formula  symmetry  functional  remark  heat of formation [eV/atom]  expt.
hexagonal Ta<sub>5</sub>Si<sub>3</sub>  -  LDA  doubtful: it includes the strain energy of another functional's geometry  -0.52  Ta5Si3 (tetragonal, I4/mcm): formation enthalpy = -334.7 kJ/mol, or -0.4336 eV/atom (298 K)
MnFe4  R-3m  revTPSS  doubtful  0.18  -
ordered Ge<sub>0.5</sub>Sn<sub>0.5</sub>Se<sub>0.5</sub>Te<sub>0.5</sub>  P-6m2  SCAN  doubtful: it includes the strain energy of another functional's geometry  -0.10  -
La<sub>6</sub>HgInC<sub>2</sub>  P4/mmm  SevenNet-0 (machine-learned potential)  -  -0.36  -
CoNiGeSi  P2<sub>1</sub>  r²SCAN  doubtful: it includes the strain energy of another functional's geometry  -0.23  -
ordered In<sub>0.8</sub>Ga<sub>0.2</sub>P<sub>0.4</sub>Sb<sub>0.6</sub>  R3m  PBE  -  -0.13  -
Tl2Na2PBr  P4mm  PET-MAD-S 1.6 (machine-learned potential)  -  -0.58  -
MgCdTe2  I-42d  PBE  -  -0.67  -
Nb4Ta2C3  C2/m  PET-OMAD-S (machine-learned potential)  -  -0.58  -
ordered AlAs<sub>0.5</sub>Sb<sub>0.5</sub>  P3m1  PBE  -  -0.30  -
Cr<sub>3</sub>Pb  Pm-3n  LDA  doubtful  0.57  -
PbAl<sub>2</sub>ZrO<sub>6</sub>  R32  SevenNet-0+D3(BJ) (machine-learned potential)  -  -2.66  -
Ca<sub>2</sub>N  R-3m  LAK  -  -0.83  -
ordered Sn<sub>0.5</sub>Ge<sub>0.5</sub>Se<sub>2</sub>  P2<sub>1</sub>/c  r²SCAN  doubtful: it includes the strain energy of another functional's geometry  -0.11  -
rhombohedral Bi<sub>2</sub>Se<sub>3</sub>  -  PET-OMat-S+D3(BJ) (machine-learned potential)  -  -0.39  formation enthalpy = -140 kJ/mol (tetradymite type, 273 K)
MoSTe  P-3m1  r²SCAN  doubtful: it includes the strain energy of another functional's geometry  -0.55  -